First-principles data

With DFT (r2SCAN), we obtain for orthorhombic CaMgZn<sub>10</sub> (Pmmm, no. 47) a wavelength (dip in reflectance) of 610 nm and a reflectance (dip in reflectance) of 65 %.
With DFT (r2SCAN), we obtain for Hf6AlBi2 (P-62m) a resistivity times mean free path along worst axis of 215 ×10⁻¹⁶ Ω m².
With DFT (r2SCAN), we obtain for CrNi6Zn3 (P21/m) a nearest neighbours (Ni–Zn) of 2.43 Å, a nearest neighbours (Ni–Ni) of 2.46 Å and a nearest neighbours (Cr–Ni) of 2.48 Å.
Calculations on cubic K<sub>3</sub>OI (Pm-3m, no. 221) with r²SCAN+rVV10 yield a bulk modulus of 24 GPa.
Calculations on tetragonal LaMgNiSi<sub>2</sub> (I-4m2, no. 119) with DFT (r2SCAN) yield a plasma frequency of 3.68 eV, a rms Fermi velocity of 5.69 ×10⁵ m/s, a resistivity times mean free path of 21.0 ×10⁻¹⁶ Ω m², a lowest plasma frequency of 3.27 eV, a highest plasma frequency of 3.87 eV and a resistivity times mean free path along best axis of 20.1 ×10⁻¹⁶ Ω m².
With r²SCAN+rVV10, we obtain for C2H3AgN3O4Re (No. 2) an electrons per atom (filled shells, O 2p) of 4.7, a band centre from the valence band top (filled shells, O 2p) of -3.57 eV, an electrons per atom (filled shells, N 2p) of 3.6, a band centre from the valence band top (filled shells, N 2p) of -6.25 eV, an electrons per atom (filled shells, H 1s) of 0.6 and a band centre from the valence band top (filled shells, H 1s) of -8.43 eV.
Calculations on Cs2CrU2S6 (C2/m) with r²SCAN+rVV10 yield a magnetisation of 0.29 T and a spin polarisation at Fermi level of 100 %.
Calculations on trigonal Sr<sub>2</sub>MgH<sub>6</sub> (P-3m1, no. 164) with DFT (r2SCAN) yield a mean Bader basin volume (Sr) of 18.1 Å³, a mean Bader basin volume (Mg) of 5.7 Å³ and a mean Bader basin volume (H) of 11.1 Å³.